Computed values

[DFT (r2SCAN)] Ni₅SrP₂(010) slab [Immm], 12.9 Å thin film: near-Fermi-level density of states (DOS, window half-width ≈ 0.2 eV) = 0.661 states/eV per atom
[r²SCAN+D3(BJ)] ZrHf₃S₄Te₄ [Pm], sheet, number of layers: 1: energy of cleavage = 0.32 J/m2
[SCAN+rVV10] alpha-PbO2-type tin dioxide, Au substitutional on Sn, Au doping level: 12.5%: M_tot per cell = 1 Bohr magnetons, maximum spin magnetic moment on a single atom = 0.407 Bohr magnetons
[DFT-PBEsol] IrTa(001) slab [I4₁/amd], 10.4 Å thin film: surface energy per unit area = 3.04 J/m2
[HSE12s] Ni₅ZrSc₄(101) slab [P4/mmm], 6.1 Å thin film: computed band gap E_g = 0.00 eV
[DFT (r2SCAN)] BiLaBa(100) slab [I4/mmm], 9.9 Å thin film: near-Fermi-level density of states (DOS, window half-width ≈ 0.2 eV) = 1.155 states/eV per atom
[PET-OMat-S (machine-learned potential)] MgCa₂AsSb [Cmc2₁]: polycrystalline shear modulus in the Voigt-Reuss-Hill approximation = 24.57 GPa, Young's modulus (Voigt–Reuss–Hill average) = 61.08 GPa, ν_VRH = 0.243, longitudinal wave velocity of the polycrystalline aggregate = 4.527 km s⁻¹, transverse elastic wave velocity in the polycrystal = 2.638 km s⁻¹, θ_D from the mean sound velocity = 285.8 K
[DFT-PBEsol] Al₂In₂AsSb₃ [P3m1]: lowest ω_opt(Γ) (< 0 if imaginary) = 30.00 cm⁻¹
[DFT-PBEsol] Sn₂Ge₈Se₃S₃Te₄ [Amm2]: average volume per atom = 24.1 Å3/atom
[DFT-PBEsol] AlMo₁₄W [P4/mmm], neutral vacant Mo site (site 3 of 5), 32 atoms per supercell, pure elements as reference: formation enthalpy = 3.71 eV
[hybrid DFT (HSE06)] SrIr5Zn7 [C2], Al substituting for Zn (next to 4 Ir and 6 Zn), 1 in 14: near-Fermi-level density of states (DOS, window half-width ≈ 0.4 eV) = 0.378 states/eV per atom
[DFT (r2SCAN)] ordered AlAs₀.₁₂₅Sb₀.₈₇₅ [P3m1], P substitutional on Sb (site 2 of 7), substitution level 1/21: substitution energy = -0.67 eV
[DFT-PBEsol] CoRhSrAs₂ [I-4m2]: unit-cell parameter a = 3.922 Å, c-axis length = 11.96 Å, density ρ = 7.209 g/cc, nearest-neighbor distance averaged over all atoms = 2.548 Å, shortest nearest-neighbor distance = 2.379 Å
[hybrid DFT (HSE06)] FeSi2 [P4/mmm], (110) surface, 7.6 Å film: computed band gap E_g = 0.00 eV; vs measured: bulk FeSi2 (orthorhombic β, Cmce): band gap 0.85 eV (298 K, direct)
[DFT-PBEsol] Ta9MoNb2C6 [P3m1], middle pair (remark: doubtful: the reference from which the result counts may be unsound): pair interaction energy (negative = attractive) = -0.082 eV
[SCAN+rVV10] Al₃Ga₅N₆As₂ [P3m1], neutral vacant N site (site 3 of 6), 48 atoms per supercell, pure elements as reference (remark: doubtful: it includes the strain energy of another functional's geometry): formation enthalpy = 1.20 eV